Calculated properties

## AlN in F-43m, +2% biaxial strain in the (111) plane, other dimensions held
PBE+D3(BJ)-ATM results
softest optical mode frequency at q = 0 (negative if unstable): 610.2 cm-1

## CsBiF6 in R-3, -1% biaxial strain in the (0001) plane
PBE+D3 results
calculated direct gap Eg,dir: 2.944 eV

## 27R-SiC in R3m
GFN1-xTB (tight binding) results
direction-averaged hole mass mh (harmonic mean): 0.926 m0
experiment: SiC (4H, P63mc): hole mass 1 m_e (300 K)

## monoclinic GeSi2N4 in Pm, +1% biaxial strain in the (001) plane
DFT (PBE) results
direction-averaged hole mass mh (harmonic mean): 1.173 m0
direction-averaged in-plane stress σip (positive for tension): 4.029 GPa